Calculated properties

Compound & Space group & System & Theory & Tensile stress across the cleavage plane when rigidly opened by 2.2 Å [GPa] \\
\hline
Fe & Im-3m & cleavage through a sheet of interstitial H in the (100) plane, 3.22 H per nm² or 1 per 4 primitive cells of the plane, neutral cell, cut between atomic planes 1.39 Å apart & GGA-PBEsol & 8.56 \\